Simulation summary

Pt2TiGe (space group Pmm2, no. 25) | DFT (r2SCAN) (remark: the magnetic order is undecided) | net magnetization: 0.00 μ_B/atom
ZrTiGe2N5 (space group P2/c) | DFT (r2SCAN) | net magnetization: 0.00 μ_B/atom
MgPt3O4 (space group Cmmm, no. 65) | DFT (r2SCAN) | net magnetization: 0.00 μ_B/atom
Ti2CoPd5 (space group Cmcm, no. 63) | DFT-PBEsol | net magnetization: 0.09 μ_B/atom
Co2Rh4Be2Al3 (space group I4/mmm, no. 139) | DFT (r2SCAN) (remark: the magnetic order is undecided) | net magnetization: 0.33 μ_B/atom
Fe2Co12P7 (space group P-6, no. 174) | DFT (r2SCAN) | net magnetization: 0.25 μ_B/atom
TmPt5 (space group F-43m, no. 216) | DFT (r2SCAN) (remark: 4f moments left out) | net magnetization: 0.00 μ_B/atom
Zr2TiO6 (space group P-1) | DFT (r2SCAN) | net magnetization: 0.00 μ_B/atom
LiMgCdInTe4 (space group I-4) | hybrid DFT (HSE06) | net magnetization: 0.00 μ_B/atom
CaGd4Y11Ru4I20 (space group P1, no. 1) | DFT (r2SCAN) (remark: the magnetic order is undecided) | net magnetization: 0.38 μ_B/atom
Li2Ca2NdYF12 (space group Pc, no. 7) | r2SCAN0 (remark: 4f moments left out) | net magnetization: 0.00 μ_B/atom
cementite-type triiron boride | DFT (r2SCAN) | net magnetization: 1.79 μ_B/atom
Cs2ZnSn (space group I41/amd, no. 141) | DFT (r2SCAN) | net magnetization: 0.00 μ_B/atom
Mg3AgSb3 (space group P21, no. 4) | r2SCAN+rVV10 | net magnetization: 0.00 μ_B/atom
Ca4C3 (space group P-1, no. 2) | DFT (r2SCAN) (remark: the magnetic order is undecided) | net magnetization: 0.07 μ_B/atom
LiY (space group Fd-3m, no. 227) | DFT (r2SCAN) | net magnetization: 0.00 μ_B/atom
Cu2MnTiO6 (space group P1) | r2SCAN+U (remark: the magnetic order is undecided) | net magnetization: 0.10 μ_B/atom
LaOs3O9 (space group P-3c1) | hybrid DFT (HSE06) | net magnetization: 0.00 μ_B/atom
Lu2Ni9Al (space group Cmmm, no. 65) | DFT (r2SCAN) | net magnetization: 0.15 μ_B/atom
Mn6SiB2 (space group Immm, no. 71) | DFT (r2SCAN) | net magnetization: 0.00 μ_B/atom
BiSb2S5 (space group Imm2, no. 44) | r2SCAN+rVV10 | net magnetization: 0.00 μ_B/atom
CaLa3Mg5 (space group Pm, no. 6) | DFT (r2SCAN) | net magnetization: 0.00 μ_B/atom
SrFe4O7 (space group C2/c, no. 15) | r2SCAN+U | net magnetization: 0.00 μ_B/atom
BAsO3Se (space group P21, no. 4) | DFT (r2SCAN) | net magnetization: 0.00 μ_B/atom